Task: estimate the SevenNet-l3i5 (machine-learned potential) result for LiTlCl2 (Cmcm) (remark: without LO-TO splitting).
Answer: top zone-centre optical mode 373 1/cm

Q: What does PET-OMat-S (machine-learned potential) give for In3BiTe4 (I4/mmm) (remark: without LO-TO splitting)?
A: The top zone-centre optical mode is 94 1/cm.